Formula; Symmetry; Method; Formation energy [eV per atom]
HfGeO4; I41/a; r2SCAN+rVV10; -2.9
SnLi2S3; Cc; r2SCAN+rVV10; -1.0